DFT results

We ran PET-MAD-S 1.6 (machine-learned potential) on TaNb2V3N6 (P31m) and found that its shear modulus (VRH average) is 43.44 GPa, its modulus of elasticity (Hill average) is 122.7 GPa, its largest normal-mode wavenumber at the simulation cell's Brillouin-zone center is 632.7 cm⁻¹ and its mixing enthalpy with respect to P3m1 NbVN2 and P3m1 TaVN2 is -3.364 meV atom⁻¹. We ran DFT (LDA) on a neutral C interstitial in VTaNbC3 (P3m1) (24-atom cell, from the pure elements) and found that its ΔEf is 4.59 eV. When YScAlN3 (Pmmm, No. 47) is calculated with PET-OMat-S (machine-learned potential), the compression modulus is 184 GPa. We ran GFN1-xTB (tight binding) on NbMo2S6 (Cm) and found that its atomic volume is 16.9 Å3/atom.